SrMn2SbBi (P3m1) / RPBE (remark: doubtful) / density of states within about 0.2 eV of the Fermi level 0.297 states/eV per atom
Sn<sub>6</sub>SiO<sub>8</sub> (P6<sub>3</sub>mc, No. 186) / HSE06@PBE / calculated band gap 2.61 eV
La<sub>2</sub>FeMnO<sub>6</sub> (Fm-3m, No. 225) / DFT (LDA) / elastic constant C44 93.18 GPa / largest spin moment on one atom 2.447 μB
Ta<sub>3</sub>VS<sub>10</sub> (Amm2, No. 38) / DFT-PBEsol / volume 27.1 Å³ per atom